DD-r2SCAN predicts that an oxygen monovacancy (VO) in rutile germanium dioxide (space group P42/mnm) (in its lowest form at each charge) (remark: not checked against measurements) has a lowest principal elastic dipole moment at charge 0 (positive sign: defect expands the lattice) of -6.6 eV, an intermediate eigenvalue of the elastic dipole tensor in charge state 0 (positive for lattice expansion) of 4.0 eV and a highest principal component of the elastic dipole tensor, P_max (charge state 0, positive for expansion of the host) of 4.4 eV. r²SCAN gives Ag at the Σ11 (113)[1-10] STGB of Ir (fcc) (1.17 solute atoms per nm²) (remark: this method missed its lab check) an energy change on moving the solute from its most stable bulk Ir site to the most stable segregation site (negative if bound) of -0.44 eV. r2SCAN+rVV10//rev-vdW-DF2 gives *C2H4 + *O → *CH2CH + *OH on Ru(0001) (remark: the same calculation in rev-vdW-DF2 missed its lab check) a barrier height from the separately adsorbed reactants of 1.53 eV. r2SCAN ΔSCF on r2SCAN+rVV10 geometries predicts that an O atom (bonded to O and Al of the surface) of reacted atomic O (turned into HO2 (with OH from the slab, on Al)) on amorphous Al2O3 bearing 7.2 OH groups per square nanometer (coverage 0.90 per nm²) (remark: not checked against measurements; one small patch, and a learned potential made the glass; the surface is metastable, as it has a lower form; other products may be lower) has an initial-state component of the O 1s binding energy shift with respect to O coordinated by 2 H atoms in gaseous H2O of -0.01 eV. DD-RSH-CAM gives Ce on Si's site in alpha-Si3N4 (space group P31c) (on the 6c site with 4 N neighbours at a mean 1.74 Å) (remark: not checked against measurements) a ZPL (h⁺ capture at q = -1) of 3.86 eV, a structural relaxation energy after a defect of charge -1 captures a hole of 2.00 eV, a luminescence peak if a centre of charge -1 captures a hole radiatively of 1.86 eV and a PL FWHM (300 K, hole capture, initial charge -1) of 0.86 eV. DD-RSH-CAM gives interstitial argon (Ar_i) in m-hafnium oxide (remark: this charge state isn't settled) a r_min(Ar–O), charge state q = -2 of 2.37 Å. LAK on r2SCAN geometries gives a Zn atom (bonded to 4 O; 3.76 Å from the defect) at an O vacancy (charge 0; the missing O was bonded to 2 Ga and 1 Zn; nearest metals Ga at 1.3 Å, Zn at 1.9 Å, Ga at 2.5 Å, Ga at 3.1 Å and Zn at 3.4 Å) in amorphous InGaZnO4 (remark: such values missed their lab check; a learned potential made the glass; the sign means little, as η is near 1) a C_Q(⁶⁷Zn) of 24.2 MHz. optB88-vdW//rev-vdW-DF2 gives the reaction Mo(PhEt)2* → Mo(cyclo[C(CHCH3)CHCHCHCHCH])(PhEt)* + H* on Mo(110) precovered with 9.1 O per nm² (1.75 nm² cell, PhEt: ethylbenzene) (remark: the same calculation in rev-vdW-DF2 missed its lab check on clean surfaces' barriers; any barrier to entering the layer is left out) a TS energy vs. gas-phase reactant of -0.98 eV. HSE06 on r2SCAN+rVV10 geometries predicts that nitrogen-doped 2H-WSe2 (P63/mmc) at a doping concentration of 2.0×10²¹ cm⁻³ (6.25% of Se sites) (bulk layered crystal, periodic array of neutral dopants, at the undoped r2SCAN+rVV10 lattice, no spin-orbit coupling) (remark: not checked against measurements; its carriers are neither clearly free nor bound; the valence band edge is ill-defined) has a shift of the lowest VBM sublevel (doped − undoped) of -0.441 eV, a Bloch spectral weight of the lowest level of the split VBM of 53 %, a shift of the second-lowest VBM sublevel (doped − undoped) of 1.347 eV and a second-lowest-sublevel spectral weight of the split valence band edge E_v of 37 %. binary-encounter-Bethe (BEB) theory on Hartree-Fock orbitals with an ωB97M-V threshold gives gaseous SnF2Cl (name: chlorodifluorotin) (remark: not checked against measurements) a Maxwellian electron-impact ionization rate coefficient at T_e = 2 eV of 8.2e-17 m³/s, a Maxwellian electron-impact ionization rate coefficient at T_e = 3 eV of 8.6e-16 m³/s, a Maxwellian electron-impact ionization rate coefficient at T_e = 5 eV of 7e-15 m³/s and a Maxwellian electron-impact ionization rate coefficient at T_e = 10 eV of 4.4e-14 m³/s. GGA-PBEsol gives Cl substituting for Al at the Σ5 (310)[001] symmetric tilt grain boundary in CsCl-type RuAl (one solute atom per 0.84 nm²) (remark: not checked against measurements) a solute segregation energy to the energetically preferred site from a substitutional site in bulk RuAl (negative if bound) of -1.82 eV. r²SCAN predicts that a free-standing 2.96 nm thick (101) film of MoSi2 (space group I4/mmm) (30 atomic layers, both faces Si-terminated and cut 0.99 Å above the next Mo layer) has a separation of atomic planes 1 and 2 from the top after relaxation of 0.905 Å, a separation of atomic planes 2 and 3 from the top after relaxation of 0.891 Å and a separation of atomic planes 3 and 4 from the top after relaxation of 0.988 Å.